DFT results

compound  symmetry  functional  result
CoErSi₂  I4₁/amd  r²SCAN+rVV10  signed spin polarisation of the current (majority +, minority −) 0.0 %; root mean square Fermi velocity 5.44 10⁵ m/s; minimum plasma frequency over all directions 2.13 eV; ρλ figure of merit 13.5 10⁻¹⁶ Ω m²; ρ × λ (best axis) 9.8 10⁻¹⁶ Ω m²; resistivity scaling figure of merit ρ0 × λ (worst axis) 52.6 10⁻¹⁶ Ω m²
V2Ni3P3  Amm2  r2SCAN meta-GGA  signed spin polarisation of the current (majority +, minority −) 0.0 %; minimum plasma frequency over all directions 1.51 eV; maximum plasma frequency over all directions 1.52 eV; ρλ figure of merit 47.7 10⁻¹⁶ Ω m²; ρ × λ (best axis) 47.0 10⁻¹⁶ Ω m²; resistivity scaling figure of merit ρ0 × λ (worst axis) 49.1 10⁻¹⁶ Ω m²
CaN₂  I4/mmm  r²SCAN+rVV10  signed spin polarisation of the current (majority +, minority −) 0.0 %; root mean square Fermi velocity 6.09 10⁵ m/s; minimum plasma frequency over all directions 4.70 eV; ρλ figure of merit 9.8 10⁻¹⁶ Ω m²; ρ × λ (best axis) 6.5 10⁻¹⁶ Ω m²; resistivity scaling figure of merit ρ0 × λ (worst axis) 13.2 10⁻¹⁶ Ω m²
Cu₂KS₂  P3̄m1  r2SCAN meta-GGA  signed spin polarisation of the current (majority +, minority −) 0.0 %
Ga₂LaRh₂  P4/nmm  r²SCAN+rVV10  signed spin polarisation of the current (majority +, minority −) 0.0 %; root mean square Fermi velocity 4.70 10⁵ m/s; minimum plasma frequency over all directions 2.73 eV; ρλ figure of merit 17.0 10⁻¹⁶ Ω m²; ρ × λ (best axis) 13.8 10⁻¹⁶ Ω m²; resistivity scaling figure of merit ρ0 × λ (worst axis) 31.9 10⁻¹⁶ Ω m²
Na₁₃Se₂Sn₃  I4/mmm  r2SCAN meta-GGA  signed spin polarisation of the current (majority +, minority −) 1 %; minimum plasma frequency over all directions 0.24 eV; maximum plasma frequency over all directions 4.35 eV; ρλ figure of merit 30.0 10⁻¹⁶ Ω m²; ρ × λ (best axis) 20.1 10⁻¹⁶ Ω m²; root mean square Fermi velocity 6.68 10⁵ m/s
L21 Fe₂SiV  -  r2SCAN meta-GGA  signed spin polarisation of the current (majority +, minority −) 0.0 %; minimum plasma frequency over all directions 3.47 eV; maximum plasma frequency over all directions 4.38 eV; ρλ figure of merit 14.6 10⁻¹⁶ Ω m²; ρ × λ (best axis) 11.4 10⁻¹⁶ Ω m²; resistivity scaling figure of merit ρ0 × λ (worst axis) 16.9 10⁻¹⁶ Ω m²
CLuNTa  P4/nmm  r²SCAN+rVV10  signed spin polarisation of the current (majority +, minority −) 0.0 %; root mean square Fermi velocity 8.42 10⁵ m/s; minimum plasma frequency over all directions 0.60 eV; ρλ figure of merit 19.6 10⁻¹⁶ Ω m²; ρ × λ (best axis) 13.2 10⁻¹⁶ Ω m²; resistivity scaling figure of merit ρ0 × λ (worst axis) 850.2 10⁻¹⁶ Ω m²
Cl₃Ge₂La₃  C2/m  r²SCAN+rVV10  signed spin polarisation of the current (majority +, minority −) 0.0 %; root mean square Fermi velocity 3.57 10⁵ m/s; minimum plasma frequency over all directions 0.58 eV; ρλ figure of merit 50.2 10⁻¹⁶ Ω m²; ρ × λ (best axis) 18.9 10⁻¹⁶ Ω m²; resistivity scaling figure of merit ρ0 × λ (worst axis) 457.4 10⁻¹⁶ Ω m²
C₂I₇Y₆  C2/m  r²SCAN+rVV10  signed spin polarisation of the current (majority +, minority −) -55 %; root mean square Fermi velocity 2.78 10⁵ m/s; minimum plasma frequency over all directions 0.41 eV; ρλ figure of merit 79.8 10⁻¹⁶ Ω m²; ρ × λ (best axis) 29.7 10⁻¹⁶ Ω m²; resistivity scaling figure of merit ρ0 × λ (worst axis) 648.5 10⁻¹⁶ Ω m²
PdSe₅Ta₂  Cmcm  r²SCAN+rVV10  signed spin polarisation of the current (majority +, minority −) 0.0 %; root mean square Fermi velocity 2.08 10⁵ m/s; minimum plasma frequency over all directions 0.32 eV; ρλ figure of merit 185.4 10⁻¹⁶ Ω m²; ρ × λ (best axis) 82.4 10⁻¹⁶ Ω m²; resistivity scaling figure of merit ρ0 × λ (worst axis) 634.9 10⁻¹⁶ Ω m²
H₂Li₂Pd  I4/mmm  r2SCAN meta-GGA  signed spin polarisation of the current (majority +, minority −) 0.0 %
P₂Ru₂Y  I4/mmm  DFT (PBEsol)  signed spin polarisation of the current (majority +, minority −) 0.0 %
TaRh2B2  P31  r2SCAN meta-GGA  signed spin polarisation of the current (majority +, minority −) 0.0 %; minimum plasma frequency over all directions 1.65 eV; maximum plasma frequency over all directions 1.97 eV; ρλ figure of merit 33.2 10⁻¹⁶ Ω m²; ρ × λ (best axis) 28.8 10⁻¹⁶ Ω m²; resistivity scaling figure of merit ρ0 × λ (worst axis) 35.9 10⁻¹⁶ Ω m²
BiHfMg  I4/mmm  r2SCAN meta-GGA  signed spin polarisation of the current (majority +, minority −) 0.0 %; minimum plasma frequency over all directions 1.15 eV; maximum plasma frequency over all directions 5.41 eV; ρλ figure of merit 17.7 10⁻¹⁶ Ω m²; ρ × λ (best axis) 12.1 10⁻¹⁶ Ω m²; resistivity scaling figure of merit ρ0 × λ (worst axis) 225.2 10⁻¹⁶ Ω m²
CrP2  C2/m  r²SCAN+rVV10  signed spin polarisation of the current (majority +, minority −) 0.0 %; root mean square Fermi velocity 3.43 10⁵ m/s; minimum plasma frequency over all directions 1.50 eV; ρλ figure of merit 37.0 10⁻¹⁶ Ω m²; ρ × λ (best axis) 20.5 10⁻¹⁶ Ω m²; resistivity scaling figure of merit ρ0 × λ (worst axis) 63.6 10⁻¹⁶ Ω m²
Li5Zn4Si4  R3m  r²SCAN+rVV10  signed spin polarisation of the current (majority +, minority −) 0.0 %; root mean square Fermi velocity 7.58 10⁵ m/s; minimum plasma frequency over all directions 0.88 eV; ρλ figure of merit 34.1 10⁻¹⁶ Ω m²; ρ × λ (best axis) 23.4 10⁻¹⁶ Ω m²; resistivity scaling figure of merit ρ0 × λ (worst axis) 367.2 10⁻¹⁶ Ω m²
Cl₂NZr₂  P3̄m1  r²SCAN+rVV10  signed spin polarisation of the current (majority +, minority −) 0.0 %; root mean square Fermi velocity 7.60 10⁵ m/s; minimum plasma frequency over all directions 0.44 eV; ρλ figure of merit 20.5 10⁻¹⁶ Ω m²; ρ × λ (best axis) 13.7 10⁻¹⁶ Ω m²; maximum plasma frequency over all directions 5.26 eV
ILa₂Ru₂  P6₃/mmc  DFT (PBEsol)  signed spin polarisation of the current (majority +, minority −) 0.0 %; plasma frequency anisotropy ωp,mid/ωp,min 2.7
SrPd3B2  P6/mmm  r2SCAN meta-GGA  signed spin polarisation of the current (majority +, minority −) 0.0 %
BrPdSe  P4₂/mmc  r²SCAN+rVV10  signed spin polarisation of the current (majority +, minority −) 0.0 %; root mean square Fermi velocity 8.11 10⁵ m/s; minimum plasma frequency over all directions 1.26 eV; ρλ figure of merit 22.3 10⁻¹⁶ Ω m²; ρ × λ (best axis) 8.4 10⁻¹⁶ Ω m²; resistivity scaling figure of merit ρ0 × λ (worst axis) 132.1 10⁻¹⁶ Ω m²
LiLuPd₂  P4/mmm  r2SCAN meta-GGA  signed spin polarisation of the current (majority +, minority −) 0.0 %
AsPdSb  P2₁3  r2SCAN meta-GGA  signed spin polarisation of the current (majority +, minority −) 0.0 %
BaHf₄Se₈  R3̄m  r2SCAN meta-GGA  signed spin polarisation of the current (majority +, minority −) 0.0 %; minimum plasma frequency over all directions 0.69 eV; maximum plasma frequency over all directions 3.40 eV; ρλ figure of merit 33.6 10⁻¹⁶ Ω m²; ρ × λ (best axis) 22.9 10⁻¹⁶ Ω m²; resistivity scaling figure of merit ρ0 × λ (worst axis) 486.3 10⁻¹⁶ Ω m²